Simulation summary

* (20-1)-oriented As1 Bi2 S2 surface (C2/m), against: CdTe: band alignment (HSE06, as a correction to r2SCAN+rVV10) conduction-band discontinuity ΔEC with respect to CdTe (HSE06 hybrid functional) 0.52 eV, HSE06 hole injection barrier from CdTe -1.48 eV, minimum band offset relative to CdTe (HSE06) -1.48 eV
* (010)-oriented Na2 P2 Ti1 surface (Ibam), atoms: as cut, against: CdTe: band alignment (HSE06, as a correction to r2SCAN+rVV10) conduction-band discontinuity ΔEC with respect to CdTe (HSE06 hybrid functional) 1.73 eV, HSE06 hole injection barrier from CdTe -2.41 eV, minimum band offset relative to CdTe (HSE06) -2.41 eV